r²SCAN on r²SCAN+rVV10 geometries run on adsorbate-free Cu(100), O atom (bonded to O, and to 2 Cu of the surface; one of 2 alike) of intact adsorbed O3, adsorbed at an areal density of 0.99/nm² (remark: at best metastable, as a reacted form is lower) finished: Bader atomic charge q(O) in the electronic ground state = -0.56 e, q_Bader(O) with the core hole (hole charge included) = -0.39 e, Bader electron gain ΔN of the adsorbate in response to core ionization (overestimates the transferred charge) = 0.70
r²SCAN on r²SCAN+rVV10 geometries run on amorphous InGaZnO₄ bearing 6.9 OH groups per square nanometer, surface O atom (bonded to Ga, and to Mo of the adsorbate; 1.3 Å below the adsorbate-free surface's top heavy atom; one of 2 alike) beside the adsorbed product of the step O-H* + O-MoF5* → (O)2MoF4* + HF (earlier: MoF6 binds at O-H and loses F as HF), adsorbed at an areal density of 0.86/nm² (remark: one small patch, and a learned potential made the glass; the surface is metastable, as it has a lower form; the product may have lower forms; less sure, as electrons probably drifted into a level that the hole pulls down) finished: q_Bader(O) with the core hole (hole charge included) = -0.61 e
r²SCAN on r²SCAN+rVV10 geometries run on hydroxylated anatase TiO₂(001) surface (4.7 terminal OH/nm²), surface O atom (bonded to 2 Ti; 1.5 Å below the adsorbate-free surface's top heavy atom) beside intact adsorbed TiCl4, adsorbed at an areal density of 0.78/nm² (remark: the real surface's full reconstruction is left out; a bond of the surface opens) finished: Bader atomic charge q(O) in the electronic ground state = -1.06 e, q_Bader(O) with the core hole (hole charge included) = -0.70 e
r²SCAN on r²SCAN+rVV10 geometries run on adsorbate-free Al(111), O atom (bonded to C; one of 2 alike) of intact adsorbed CoCp(CO)2, adsorbed at an areal density of 0.91/nm² (remark: partly dissociated, with a bond stretched by over 18%) finished: Bader atomic charge q(O) in the electronic ground state = -1.19 e, q_Bader(O) with the core hole (hole charge included) = -0.75 e, Bader electron gain ΔN of the adsorbate in response to core ionization (overestimates the transferred charge) = 0.77, highest minus lowest initial-state O 1s core-level shift (CLS) among like atoms = 0.09 eV
r²SCAN on r²SCAN+rVV10 geometries run on silicon (100) surface (2×1) whose dimers each carry one hydrogen atom and one OH group, with all the groups on the same side of the row, surface O atom (bonded to 2 Si; 0.9 Å below the adsorbate-free surface's top heavy atom) beside reacted GeCl4 (split into Cl3Ge (on Si) and Cl (on Si)), adsorbed at an areal density of 0.85/nm² (remark: the surface is metastable, as it has a lower form; includes a rearrangement of the slab; other products may be lower) finished: Bader atomic charge q(O) in the electronic ground state = -1.63 e, q_Bader(O) with the core hole (hole charge included) = -0.95 e
r2SCAN run on monoclinic HfO2 (P21/c), In on Hf's site next to Zr on Hf's site, charge -1 finished: net Bader charge of one oxygen atom located 2.9 Å from the center of the defect, for the higher-valued of 2 kinds of site there = -1.30 e, O Bader charge averaged over 2 atoms located 3.0 Å from the center of the defect = -1.32 e, net atomic charge from Bader analysis for one Hf atom 3.1 Å from the center of the defect = 2.64 e, net atomic charge from Bader analysis for one O atom 3.3 Å from the center of the defect = -1.35 e, net atomic charge from Bader analysis for one O atom 3.7 Å from the center of the defect = -1.33 e, net atomic charge from Bader analysis for one O atom 3.8 Å from the center of the defect = -1.36 e
r²SCAN on r²SCAN+rVV10 geometries run on α-cristobalite SiO2(101) with 4.9 single silanols per nm², surface O atom (bonded to Si, and to Si of the adsorbate; level with the adsorbate-free surface's top heavy atom) beside the adsorbed product of the step O-SiH2(NEt2)* + O3 → O-SiH2(NEtCHMe-OOOH)* (earlier: SiH2(NEt2)2 binds at O-H and loses NEt2 as HNEt2), coverage 0.61 per nm² (remark: the product may have lower forms) finished: Bader atomic charge q(O) in the electronic ground state = -1.64 e, q_Bader(O) with the core hole (hole charge included) = -0.92 e
r2SCAN run on additional O atom in a-MoN, individual cell, minimum-energy site, local environment: Mo at 2.11, 2.12, 2.12, 2.15 Å (remark: a most stable site has a host atom moved to another place, and a lower one may have been missed; a learned potential made the glass) finished: net Bader charge of the oxygen atom = -1.19 e, rough estimate of the partial volume of oxygen = 1.6 Å3, max. host atom displacement (N moves most) = 3.52 Å
r²SCAN on r²SCAN+rVV10 geometries run on bare α-Al₂O₃ (0001) substrate, surface O atom (bonded to 3 Al, and to B of the adsorbate; 0.1 Å above the adsorbate-free surface's top heavy atom) beside intact adsorbed BMe3, adsorbed at an areal density of 0.73/nm² finished: Bader atomic charge q(O) in the electronic ground state = -1.64 e, q_Bader(O) with the core hole (hole charge included) = -0.96 e
r2SCAN run on monoclinic zirconium oxide (P2₁/c), Cu substitutional on Zr, net charge -1 e (remark: the ground state's spin is unsure) finished: net atomic charge from Bader analysis for one O atom 1.8 Å from the center of the defect = -1.14 e, mean net Bader charge of 2 oxygen atoms located 1.9 Å from the center of the defect (algebraically lower of 2 site types there) = -1.21 e, net Bader charge of one oxygen atom located 1.9 Å from the center of the defect, for the higher-valued of 2 kinds of site there = -1.14 e, net atomic charge from Bader analysis for one O atom 2.9 Å from the center of the defect = -1.23 e, net atomic charge from Bader analysis for one Zr atom 3.0 Å from the center of the defect = 2.66 e, O Bader charge averaged over 2 atoms located 3.0 Å from the center of the defect = -1.30 e
r²SCAN on r²SCAN+rVV10 geometries run on hydroxylated hexagonal La2O3(0001), with 10.0 OH per nm², O atom (bonded to H and C, and to La of the surface; donating an H bond to O) of intact adsorbed acetylacetone (enol), coverage 0.83 per nm² (remark: one of several forms of this termination; the surface is metastable, as it has a lower form; at best metastable, as a reacted form is lower; a bond of the surface opens) finished: Bader atomic charge q(O) in the electronic ground state = -1.25 e
r²SCAN on r²SCAN+rVV10 geometries run on OH-terminated bixbyite In₂O₃(111) with a bridging OH density of 3.4 nm⁻², O atom (in C9H21O3Ti; bonded to C and Ti, and to In of the surface; one of 2 alike) of the adsorbed product of the step O-H* + Ti(OiPr)4 → O-Ti(OiPr)3* + iPrOH, adsorbed at an areal density of 0.56/nm² (remark: the product may have lower forms) finished: Bader atomic charge q(O) in the electronic ground state = -1.19 e, q_Bader(O) with the core hole (hole charge included) = -0.72 e, Bader electron gain ΔN of the adsorbate in response to core ionization (overestimates the transferred charge) = 0.23
r2SCAN run on HfZrO₄ (HZO) (Pc), La substitutional on Zr neighboring a N substitutional on O, polar orthorhombic, layer-by-layer Hf/Zr ordering on (001), defect charge +2, O site (nearest neighbors: 2 Hf at 2.04–2.13 Å, 1 Zr at 2.17 Å) finished: O Bader charge averaged over 2 atoms located 3.8 Å from the center of the defect = -1.33 e, net atomic charge from Bader analysis for one O atom 4.1 Å from the center of the defect = -1.32 e, net atomic charge from Bader analysis for one O atom 4.4 Å from the center of the defect = -1.32 e, net atomic charge from Bader analysis for one O atom 4.6 Å from the center of the defect = -1.32 e, net atomic charge from Bader analysis for one Zr atom 4.6 Å from the center of the defect = 2.68 e
r2SCAN run on tetragonal TiTaN₂ (I4₁/amd), O interstitial migration, on the way O takes a site of N and pushes that atom out, at the highest saddle for diffusion in three dimensions, O next to 2 Ti and 2 Ta and 2 N, host N displaced off the lattice sites (remark: the real crystal is probably full of vacancies, unlike this ideal one) finished: O Bader charge = -1.25 e, QTAIM atomic basin volume of O = 8.1 Å3
r²SCAN on r²SCAN+rVV10 geometries run on hydroxylated rutile SnO₂(110) with 4.7 terminal and 4.7 bridging OH per nm², surface O atom (bonded to 2 Sn, and to Ga of the adsorbate; 0.7 Å below the adsorbate-free surface's top heavy atom) beside the adsorbed product of the step O-H* + GaEt3 → O-GaEt2* + C2H6, adsorbed at an areal density of 0.78/nm² (remark: the product may have lower forms) finished: Bader atomic charge q(O) in the electronic ground state = -1.28 e, q_Bader(O) with the core hole (hole charge included) = -0.79 e
r²SCAN on r²SCAN+rVV10 geometries run on OH-terminated β-Ga₂O₃(010) with 5.8 terminal and 5.8 bridging hydroxyls per nm², surface O atom (bonded to H and Ga, and to Ga of the adsorbate; 0.3 Å below the adsorbate-free surface's top heavy atom) beside the adsorbed product of the step O-GaMe2* + H2O → O-GaMe(OH)* + CH4 (earlier: GaMe3 binds at O-H and loses Me as CH4), adsorbed at an areal density of 0.73/nm² (remark: the product may have lower forms) finished: Bader atomic charge q(O) in the electronic ground state = -1.28 e, q_Bader(O) with the core hole (hole charge included) = -0.82 e
r²SCAN on r²SCAN+rVV10 geometries run on NH₂/H-terminated GaN(101̄0) (one NH₂ on each top-layer Ga, one H on each top-layer N), O atom (in O2; bonded to O) of reacted O3 (split into H2NO (with NH2 from the slab, with no bond to the surface) and O2 (on Ga)), adsorbed at an areal density of 1.01/nm² (remark: other products may be lower; less sure, as electrons probably drifted into a level that the hole pulls down) finished: q_Bader(O) with the core hole (hole charge included) = -0.16 e, Bader electron gain ΔN of the adsorbate in response to core ionization (overestimates the transferred charge) = 0.56
r2SCAN run on zircon (ZrSiO₄), Y substitutional on Zr neighboring a vacancy on the O sublattice, net charge +1 e finished: net atomic charge from Bader analysis for one O atom 4.9 Å from the center of the defect = -1.47 e, net atomic charge from Bader analysis for one O atom 5.2 Å from the center of the defect = -1.61 e, net atomic charge from Bader analysis for one Si atom 6.3 Å from the center of the defect = 3.19 e
r²SCAN on r²SCAN+rVV10 geometries run on clean GaAs(110) surface, O atom (in CH3O; bonded to C, and to Ga of the surface) of the adsorbed product of the step MeOH → OMe* + H* (MeOH dissociates at a bond to H), adsorbed at an areal density of 0.74/nm² (remark: the product may have lower forms) finished: Bader atomic charge q(O) in the electronic ground state = -1.19 e, q_Bader(O) with the core hole (hole charge included) = -0.71 e, Bader electron gain ΔN of the adsorbate in response to core ionization (overestimates the transferred charge) = 0.30
r2SCAN run on Si2N2O (Cmc21), B on Si's site next to C on N's site, charge 0 finished: O Bader charge averaged over 2 atoms located 3.1 Å from the center of the defect = -1.62 e, Si Bader charge averaged over 2 atoms located 3.5 Å from the center of the defect = 3.12 e, net atomic charge from Bader analysis for one N atom 3.7 Å from the center of the defect = -2.31 e, net atomic charge from Bader analysis for one N atom 3.9 Å from the center of the defect = -2.31 e
r2SCAN run on zinc-blende InP (F-43m), O on P's site next to O on P's site, charge 0, atom: O with 4 In at 2.20 to 2.70 Å, part of the defect finished: ground-state q_Bader(O) = -1.13 e
r²SCAN on r²SCAN+rVV10 geometries run on hydroxylated wurtzite ZnO(0001), with 5.6 bridging OH per nm², surface O atom (bonded to 2 Zn, and to Sn of the adsorbate; 0.2 Å above the adsorbate-free surface's top heavy atom) beside the adsorbed product of the step O-SnMe3* + H2O → O-SnMe2(OH)* + CH4 (earlier: SnMe4 binds at O-H and loses Me as CH4), coverage 0.92 per nm² (remark: the slab has an unscreened polarization field; the product may have lower forms) finished: Bader atomic charge q(O) in the electronic ground state = -1.27 e, q_Bader(O) with the core hole (hole charge included) = -0.79 e
r2SCAN run on alpha-quartz germanium oxide, Al substitutional on Ge neighboring a F substitutional on O, net charge 0 e finished: O Bader charge averaged over 3 atoms located 2.1 Å from the center of the defect = -1.41 e, net atomic charge from Bader analysis for one Ge atom 2.6 Å from the center of the defect = 2.54 e, net atomic charge from Bader analysis for one O atom 3.0 Å from the center of the defect = -1.24 e, net atomic charge from Bader analysis for one O atom 3.1 Å from the center of the defect = -1.25 e, net atomic charge from Bader analysis for one Ge atom 3.2 Å from the center of the defect = 2.52 e, net atomic charge from Bader analysis for one O atom 3.4 Å from the center of the defect = -1.27 e
r2SCAN run on rhombohedral lanthanum aluminum oxide, N substitutional on O neighboring a N substitutional on O, net charge 0 e finished: O Bader charge averaged over 2 atoms located 3.2 Å from the center of the defect = -1.56 e, net atomic charge from Bader analysis for one La atom 3.4 Å from the center of the defect = 2.13 e, O Bader charge averaged over 2 atoms located 3.4 Å from the center of the defect = -1.56 e, net atomic charge from Bader analysis for one O atom 3.7 Å from the center of the defect = -1.55 e, net atomic charge from Bader analysis for one O atom 3.9 Å from the center of the defect = -1.55 e, net atomic charge from Bader analysis for one La atom 4.6 Å from the center of the defect = 2.14 e
r2SCAN run on tetragonal SrTiO3 (I4/mcm), Cd on Ti's site, charge -2 finished: O Bader charge averaged over 6 atoms located 2.2 Å from the center of the defect = -1.26 e, Sr Bader charge averaged over 8 atoms located 3.4 Å from the center of the defect = 1.62 e, Ti Bader charge averaged over 6 atoms located 3.9 Å from the center of the defect = 2.27 e
r²SCAN on r²SCAN+rVV10 geometries run on adsorbate-free Ir(111), O atom (bonded to 3 Ir of the surface; one of 2 alike) of the adsorbed product of the step O2 → O* + O* (O2 dissociates at its O-O bond), adsorbed at an areal density of 0.98/nm² (remark: the product may have lower forms) finished: Bader atomic charge q(O) in the electronic ground state = -0.76 e, q_Bader(O) with the core hole (hole charge included) = -0.62 e, Bader electron gain ΔN of the adsorbate in response to core ionization (overestimates the transferred charge) = 0.86
r2SCAN run on hexagonal VSi₂ (vanadium disilicide) (P6₂22), interstitial O atom, alternative low-energy configuration, O coordinated to 2 Si and 2 V, 1.66 Å from the closest Si site of the defect-free lattice finished: O Bader charge = -1.68 e, QTAIM atomic basin volume of O = 9.0 Å3
r²SCAN on r²SCAN+rVV10 geometries run on bare TiN(100), O atom (in CO; bonded to C) of the adsorbed product of the step W(CO)6 → W(CO)5* + CO*, coverage 0.86 per nm² (remark: the program warned about the relaxation's electronic state; the product may have lower forms) finished: Bader atomic charge q(O) in the electronic ground state = -1.11 e, q_Bader(O) with the core hole (hole charge included) = -0.73 e, Bader electron gain ΔN of the adsorbate in response to core ionization (overestimates the transferred charge) = 1.05
r²SCAN on r²SCAN+rVV10 geometries run on Ru(0001)-(2×2) with 0.25 ML of O in hcp sites, O atom (in C12H9Co2O6; bonded to C; O-C 1.18 Å) of reacted dicobalt hexacarbonyl tert-butylacetylene (split into C12H9Co2O6 (on O and Ru) and H (on Ru)), adsorbed at an areal density of 0.57/nm² (remark: other products may be lower) finished: Bader atomic charge q(O) in the electronic ground state = -1.14 e, q_Bader(O) with the core hole (hole charge included) = -0.75 e, Bader electron gain ΔN of the adsorbate in response to core ionization (overestimates the transferred charge) = 0.84
r²SCAN on r²SCAN+rVV10 geometries run on bare (0001) β-Si₃N₄, O atom (bonded to C; O-C 1.16 Å) of intact adsorbed dicobalt hexacarbonyl tert-butylacetylene, adsorbed at an areal density of 0.67/nm² (remark: the surface is metastable, as it has a lower form; partly dissociated, with a bond stretched by over 18%; at best metastable, as a reacted form is lower; a bond of the surface opens) finished: Bader atomic charge q(O) in the electronic ground state = -1.17 e, q_Bader(O) with the core hole (hole charge included) = -0.72 e, Bader electron gain ΔN of the adsorbate in response to core ionization (overestimates the transferred charge) = 0.43
r2SCAN run on cubic scandium(III) oxide, Zr substitutional on Sc neighboring a Zr substitutional on Sc, charge 0, on the Sc site with 6 O at 2.08 to 2.16 Å, atom: O with 2 Sc at 2.05 to 2.16 Å and 2 Zr at 2.09 to 2.11 Å, 2.1 Å from the defect finished: ground-state q_Bader(O) = -1.37 e, shift in the QTAIM atomic charge of O from its value in the defect-free crystal = 0.01 e
r2SCAN run on zircon-type hafnium orthosilicate, Y substitutional on Hf neighboring a vacancy on the O sublattice, net charge -1 e finished: O Bader charge averaged over 2 atoms located 3.2 Å from the center of the defect = -1.50 e, O Bader charge averaged over 2 atoms located 3.3 Å from the center of the defect = -1.49 e, O Bader charge averaged over 3 atoms located 3.4 Å from the center of the defect = -1.48 e